First-principles data

[RPBE against the same mixture relaxed again] Cu11CoIn4S16 [P-4m2], compare: mixture: ΔE_RPBE vs. competing-phase mixture = 16 meV/atom
[r²SCAN+rVV10] rhombohedral SnTiCl6 (01-12) [R3] (remark: may be polar): surface energy = 0.24 J/m^2
[r²SCAN] triclinic Cu5Rb3O4 [P-1]: mass density = 3.89 g/cm^3, energy above the convex hull of competing phases = 37 meV/atom, E_coh = 3.66 eV atom⁻¹
[r²SCAN] orthorhombic Ni7Fe3Gd2 [Cmmm]: net spin moment = 0.26 Bohr magnetons per atom
[HSE06+D3] GeSbSe [Pnna]: volume per atom = 27.8 A^3/atom
[r²SCAN+rVV10] zinc-blende SnSi: mass density = 4.52 g/cm^3, energy above the convex hull of competing phases = 148 meV/atom, E_coh = 3.97 eV atom⁻¹
[Boltzmann equation in r²SCAN+U] cubic Cr2Al3Y3O12 [Ia-3d]: r2SCAN+U BTE mode-averaged phonon linewidth normalized by frequency at 600 K = 2.44 %
[r²SCANh] rhombohedral Sn2Li2TeSe2 [R-3m]: volume per atom = 25.1 A^3/atom
[r²SCAN] triclinic HBO2 [P1] (remark: without LO-TO splitting): ω_max(Γ) = 3389 1/cm
[r²SCAN] orthorhombic CuBaOSe [Cmme] (remark: the magnetic order is undecided): net spin moment = 0.11 Bohr magnetons per atom
[G₀W₀@r²SCAN] cubic perovskite NbBaO3 [Pm-3m]: G0W0/r2SCAN relative band narrowing at E_F = 9 %, occupied band width W_occ (G0W0 starting from r²SCAN) = 1.01 eV, Z(E_F) from r2SCAN-based G0W0 = 0.64
[HSE] rhombohedral LuGd3Ge4O14 [R-3m]: theoretical E_g^dir = 5.13 eV, theoretical E_gap with SO coupling = 4.83 eV